compound & case & method & remark & Cl 2p3/2 core-electron binding energy shift (ΔCEBE) relative to Cl bound to Si in an isolated Si$_{2}$Cl$_{6}$ molecule [eV] \\
\hline
hydroxylated wurtzite ZnO(10$\bar{1}$0) (OH_t 3.0 nm⁻², OH_br 3.0 nm⁻², H$_{2}$O 3.0 nm⁻²) & Cl atom (in Cl5Si2; bonded to Si; one of 5 alike) of the adsorbed product of the step O-H* + Si2Cl6 → O-Si(SiCl3)Cl2* + HCl (SiCl3 = trichlorosilyl), surface coverage 0.75 nm⁻² & HSE06 ΔSCF on r2SCAN+rVV10 geometries & not checked against measurements; the product may have lower forms & -1.41 \\